DFT results

YPdSi in Pmmn (r2SCAN structure, axes a < c < b) was studied in r²SCAN, where its product ρλ of resistivity and mean free path (constant mean free path, along a) equals 17.4 ×10⁻¹⁶ Ω m², its product ρλ of resistivity and mean free path (constant mean free path, along b) equals 27.8 ×10⁻¹⁶ Ω m², its product ρλ of resistivity and mean free path (constant mean free path, along c) equals 42.9 ×10⁻¹⁶ Ω m² and its product ρλ of resistivity and mean free path (constant mean free path, from the conductivity's mean over directions) equals 25.7 ×10⁻¹⁶ Ω m².
CrB-type CaSi (r2SCAN structure, axes c < a < b) was studied in PBEsol, where its product ρλ of resistivity and mean free path (constant mean free path, along a) equals 26.9 ×10⁻¹⁶ Ω m², its product ρλ of resistivity and mean free path (constant mean free path, along b) equals 43.2 ×10⁻¹⁶ Ω m², its product ρλ of resistivity and mean free path (constant mean free path, along c) equals 18.4 ×10⁻¹⁶ Ω m² and its product ρλ of resistivity and mean free path (constant mean free path, from the conductivity's mean over directions) equals 26.2 ×10⁻¹⁶ Ω m².
Within LAK, Pt₅InAs in P4/mmm (r2SCAN structure) is found to have a product ρλ of resistivity and mean free path (constant mean free path, along a) of 47.1 ×10⁻¹⁶ Ω m², a product ρλ of resistivity and mean free path (constant mean free path, along c) of 31.5 ×10⁻¹⁶ Ω m² and a product ρλ of resistivity and mean free path (constant mean free path, from the conductivity's mean over directions) of 40.4 ×10⁻¹⁶ Ω m².
Within r2SCAN+SOC, Ba3Ge5 in Cmcm (r2SCAN structure, axes b < a < c) is found to have a product ρλ of resistivity and mean free path (constant mean free path, along a) of 39.4 ×10⁻¹⁶ Ω m², a product ρλ of resistivity and mean free path (constant mean free path, along b) of 39.1 ×10⁻¹⁶ Ω m², a product ρλ of resistivity and mean free path (constant mean free path, along c) of 33.4 ×10⁻¹⁶ Ω m² and a product ρλ of resistivity and mean free path (constant mean free path, from the conductivity's mean over directions) of 37.1 ×10⁻¹⁶ Ω m².
Within r2SCAN+SOC, ReCoB in Pnma (r2SCAN structure, axes b < a < c) is found to have a product ρλ of resistivity and mean free path (constant mean free path, along a) of 28.6 ×10⁻¹⁶ Ω m², a product ρλ of resistivity and mean free path (constant mean free path, along b) of 9.54 ×10⁻¹⁶ Ω m², a product ρλ of resistivity and mean free path (constant mean free path, along c) of 20.2 ×10⁻¹⁶ Ω m² and a product ρλ of resistivity and mean free path (constant mean free path, from the conductivity's mean over directions) of 15.8 ×10⁻¹⁶ Ω m².
Within r²SCAN, ScAuAl in P-62c (r2SCAN structure) is found to have a product ρλ of resistivity and mean free path (constant mean free path, along a) of 42.5 ×10⁻¹⁶ Ω m², a product ρλ of resistivity and mean free path (constant mean free path, along c) of 15.3 ×10⁻¹⁶ Ω m² and a product ρλ of resistivity and mean free path (constant mean free path, from the conductivity's mean over directions) of 26.6 ×10⁻¹⁶ Ω m².
Within r2SCAN+SOC, B2 RhAl in Pm-3m (r2SCAN structure) is found to have a product ρλ of resistivity and mean free path (constant mean free path) of 17.4 ×10⁻¹⁶ Ω m².
Within r2SCAN+SOC, NbRuB in Pmma (r2SCAN structure, axes b < c < a) is found to have a product ρλ of resistivity and mean free path (constant mean free path, along a) of 24.7 ×10⁻¹⁶ Ω m², a product ρλ of resistivity and mean free path (constant mean free path, along b) of 7.90 ×10⁻¹⁶ Ω m², a product ρλ of resistivity and mean free path (constant mean free path, along c) of 35.5 ×10⁻¹⁶ Ω m² and a product ρλ of resistivity and mean free path (constant mean free path, from the conductivity's mean over directions) of 15.4 ×10⁻¹⁶ Ω m².
RuSb in Pnma was studied in TASK (remark: not checked against measurements), where its product ρλ of resistivity and mean free path (constant mean free path, along a) equals 15.9 ×10⁻¹⁶ Ω m², its product ρλ of resistivity and mean free path (constant mean free path, along b) equals 9.12 ×10⁻¹⁶ Ω m², its product ρλ of resistivity and mean free path (constant mean free path, along c) equals 13.9 ×10⁻¹⁶ Ω m² and its product ρλ of resistivity and mean free path (constant mean free path, averaged over directions) equals 12.3 ×10⁻¹⁶ Ω m².
Within r2SCAN+SOC, BaGa₂H₂ in P-3m1 (r2SCAN structure) (remark: its Fermi surface is small, so slight doping could change this greatly) is found to have a product ρλ of resistivity and mean free path (constant mean free path, along a) of 169 ×10⁻¹⁶ Ω m², a product ρλ of resistivity and mean free path (constant mean free path, along c) of 235 ×10⁻¹⁶ Ω m² and a product ρλ of resistivity and mean free path (constant mean free path, from the conductivity's mean over directions) of 186 ×10⁻¹⁶ Ω m².
Within r²SCAN, BaTaSe3 in P63/mmc (r2SCAN structure) (remark: without dispersion, so weakly bound layers or chains may lie too far apart) is found to have a product ρλ of resistivity and mean free path (constant mean free path, along a) of 82.0 ×10⁻¹⁶ Ω m², a product ρλ of resistivity and mean free path (constant mean free path, along c) of 27.8 ×10⁻¹⁶ Ω m² and a product ρλ of resistivity and mean free path (constant mean free path, from the conductivity's mean over directions) of 49.7 ×10⁻¹⁶ Ω m².
Within HSE06, Ru₄Al₃B₂ in P4/mmm (r2SCAN structure) is found to have a product ρλ of resistivity and mean free path (constant mean free path, along a) of 32.5 ×10⁻¹⁶ Ω m², a product ρλ of resistivity and mean free path (constant mean free path, along c) of 20.5 ×10⁻¹⁶ Ω m² and a product ρλ of resistivity and mean free path (constant mean free path, from the conductivity's mean over directions) of 27.2 ×10⁻¹⁶ Ω m².
Within LAK, LuPdSn in P-62m (r2SCAN structure) is found to have a product ρλ of resistivity and mean free path (constant mean free path, along a) of 44.3 ×10⁻¹⁶ Ω m², a product ρλ of resistivity and mean free path (constant mean free path, along c) of 10.8 ×10⁻¹⁶ Ω m² and a product ρλ of resistivity and mean free path (constant mean free path, from the conductivity's mean over directions) of 21.8 ×10⁻¹⁶ Ω m².
SrCu₂Si₂ in I4/mmm was studied in r2SCAN+SOC (remark: not checked against measurements), where its product ρλ of resistivity and mean free path (constant mean free path, along a) equals 14.0 ×10⁻¹⁶ Ω m², its product ρλ of resistivity and mean free path (constant mean free path, along c) equals 10.3 ×10⁻¹⁶ Ω m² and its product ρλ of resistivity and mean free path (constant mean free path, averaged over directions) equals 12.5 ×10⁻¹⁶ Ω m².
Within HSE06, LuPdIn in P-62m (r2SCAN structure) is found to have a product ρλ of resistivity and mean free path (constant mean free path, along a) of 23.8 ×10⁻¹⁶ Ω m², a product ρλ of resistivity and mean free path (constant mean free path, along c) of 9.29 ×10⁻¹⁶ Ω m² and a product ρλ of resistivity and mean free path (constant mean free path, from the conductivity's mean over directions) of 15.7 ×10⁻¹⁶ Ω m².
Within r2SCAN+SOC, A15 V₃Sb (r2SCAN structure) is found to have a product ρλ of resistivity and mean free path (constant mean free path) of 31.7 ×10⁻¹⁶ Ω m².
Zr₂Cd in I4/mmm (r2SCAN structure) was studied in HSE06, where its product ρλ of resistivity and mean free path (constant mean free path, along a) equals 13.1 ×10⁻¹⁶ Ω m², its product ρλ of resistivity and mean free path (constant mean free path, along c) equals 20.1 ×10⁻¹⁶ Ω m² and its product ρλ of resistivity and mean free path (constant mean free path, from the conductivity's mean over directions) equals 14.8 ×10⁻¹⁶ Ω m².
Within HSE06, Sc₅Re₂C₇ in Cmmm (r2SCAN structure, axes c < a < b) is found to have a product ρλ of resistivity and mean free path (constant mean free path, along a) of 16.5 ×10⁻¹⁶ Ω m², a product ρλ of resistivity and mean free path (constant mean free path, along b) of 143 ×10⁻¹⁶ Ω m², a product ρλ of resistivity and mean free path (constant mean free path, along c) of 26.4 ×10⁻¹⁶ Ω m² and a product ρλ of resistivity and mean free path (constant mean free path, from the conductivity's mean over directions) of 28.4 ×10⁻¹⁶ Ω m².
CaPt₂Ge₂ in P4/nmm was studied in LAK (remark: not checked against measurements; the lattice has imaginary phonons at 295 K in one or more functionals), where its product ρλ of resistivity and mean free path (constant mean free path, along a) equals 9.80 ×10⁻¹⁶ Ω m², its product ρλ of resistivity and mean free path (constant mean free path, along c) equals 93.2 ×10⁻¹⁶ Ω m² and its product ρλ of resistivity and mean free path (constant mean free path, averaged over directions) equals 14.0 ×10⁻¹⁶ Ω m².
LiPt₇ in Fm-3m was studied in r2SCAN+SOC (remark: not checked against measurements), where its product ρλ of resistivity and mean free path (constant mean free path) equals 6.28 ×10⁻¹⁶ Ω m².
alpha2-Au₃Zn (r2SCAN structure, axes c < b < a) was studied in LAK, where its product ρλ of resistivity and mean free path (constant mean free path, along a) equals 17.7 ×10⁻¹⁶ Ω m², its product ρλ of resistivity and mean free path (constant mean free path, along b) equals 15.9 ×10⁻¹⁶ Ω m², its product ρλ of resistivity and mean free path (constant mean free path, along c) equals 16.5 ×10⁻¹⁶ Ω m² and its product ρλ of resistivity and mean free path (constant mean free path, from the conductivity's mean over directions) equals 16.7 ×10⁻¹⁶ Ω m².
Within r²SCAN, NiPd₂Te₂ in Ibam (r2SCAN structure, axes c < a < b) is found to have a product ρλ of resistivity and mean free path (constant mean free path, along a) of 17.7 ×10⁻¹⁶ Ω m², a product ρλ of resistivity and mean free path (constant mean free path, along b) of 16.1 ×10⁻¹⁶ Ω m², a product ρλ of resistivity and mean free path (constant mean free path, along c) of 18.2 ×10⁻¹⁶ Ω m² and a product ρλ of resistivity and mean free path (constant mean free path, from the conductivity's mean over directions) of 17.3 ×10⁻¹⁶ Ω m².
Within LAK, MgAl₂Si₂ in P-3m1 (r2SCAN structure) is found to have a product ρλ of resistivity and mean free path (constant mean free path, along a) of 186 ×10⁻¹⁶ Ω m², a product ρλ of resistivity and mean free path (constant mean free path, along c) of 96.2 ×10⁻¹⁶ Ω m² and a product ρλ of resistivity and mean free path (constant mean free path, from the conductivity's mean over directions) of 142 ×10⁻¹⁶ Ω m².
Within LAK, tetragonal WSi2 in I4/mmm (remark: not checked against measurements) is found to have a product ρλ of resistivity and mean free path (constant mean free path, along a) of 56.5 ×10⁻¹⁶ Ω m², a product ρλ of resistivity and mean free path (constant mean free path, along c) of 48.9 ×10⁻¹⁶ Ω m² and a product ρλ of resistivity and mean free path (constant mean free path, averaged over directions) of 53.7 ×10⁻¹⁶ Ω m².
rock-salt ScSe in Fm-3m (r2SCAN structure) was studied in PBEsol (remark: the lattice has imaginary phonons at 295 K in one or more functionals), where its product ρλ of resistivity and mean free path (constant mean free path) equals 9.55 ×10⁻¹⁶ Ω m².
SrAl₂Ge₂ in P-3m1 (r2SCAN structure) was studied in PBEsol (remark: it has a gap, or nearly one, in some functional, so may be no metal), where its product ρλ of resistivity and mean free path (constant mean free path, along a) equals 64.0 ×10⁻¹⁶ Ω m², its product ρλ of resistivity and mean free path (constant mean free path, along c) equals 168 ×10⁻¹⁶ Ω m² and its product ρλ of resistivity and mean free path (constant mean free path, from the conductivity's mean over directions) equals 80.6 ×10⁻¹⁶ Ω m².
Within r²SCAN, Li2PdSb in F-43m (r2SCAN structure) is found to have a product ρλ of resistivity and mean free path (constant mean free path) of 11.7 ×10⁻¹⁶ Ω m².
Y3Ni6Ga2 in Im-3m (r2SCAN structure) was studied in PBEsol, where its product ρλ of resistivity and mean free path (constant mean free path) equals 24.0 ×10⁻¹⁶ Ω m².
SrHg₂ in Imma (r2SCAN structure, axes a < b < c) was studied in r2SCAN+SOC, where its product ρλ of resistivity and mean free path (constant mean free path, along a) equals 20.2 ×10⁻¹⁶ Ω m², its product ρλ of resistivity and mean free path (constant mean free path, along b) equals 18.3 ×10⁻¹⁶ Ω m², its product ρλ of resistivity and mean free path (constant mean free path, along c) equals 22.2 ×10⁻¹⁶ Ω m² and its product ρλ of resistivity and mean free path (constant mean free path, from the conductivity's mean over directions) equals 20.1 ×10⁻¹⁶ Ω m².
SrAu₂In₂ in Pnma (r2SCAN structure, axes b < a < c) was studied in LAK, where its product ρλ of resistivity and mean free path (constant mean free path, along a) equals 24.2 ×10⁻¹⁶ Ω m², its product ρλ of resistivity and mean free path (constant mean free path, along b) equals 14.7 ×10⁻¹⁶ Ω m², its product ρλ of resistivity and mean free path (constant mean free path, along c) equals 28.7 ×10⁻¹⁶ Ω m² and its product ρλ of resistivity and mean free path (constant mean free path, from the conductivity's mean over directions) equals 20.8 ×10⁻¹⁶ Ω m².
Within HSE06, Ni₂B in I4/mcm (r2SCAN structure) is found to have a product ρλ of resistivity and mean free path (constant mean free path, along a) of 8.94 ×10⁻¹⁶ Ω m², a product ρλ of resistivity and mean free path (constant mean free path, along c) of 6.10 ×10⁻¹⁶ Ω m² and a product ρλ of resistivity and mean free path (constant mean free path, from the conductivity's mean over directions) of 7.74 ×10⁻¹⁶ Ω m².
Within PBEsol, Hg₃Tl in Pm-3m (r2SCAN structure) is found to have a product ρλ of resistivity and mean free path (constant mean free path) of 14.1 ×10⁻¹⁶ Ω m².